{"compound": "PtNiCu₂", "space_group": "I4/mmm", "method": "r2SCAN meta-GGA", "formation energy from the elements [eV per atom]": -0.06}
{"compound": "CsNaPdH₂", "space_group": "I4mm", "system": "+1.5% equibiaxial strain in (001), other strain components zero", "method": "r2SCAN meta-GGA", "calculated band gap [eV]": 0.65}
{"compound": "Lu₂Mn₃NiGa₄", "space_group": "C222", "method": "DFT (PBEsol)", "remark": "not the ground state", "average volume per atom [Å³/atom]": 15.9}
{"compound": "LuScIn₂N₄", "space_group": "I4/mmm", "system": "at a pressure of 8 GPa", "method": "r2SCAN meta-GGA", "remark": "without LO-TO splitting", "highest-frequency Γ mode without LO–TO splitting [cm^-1]": 534}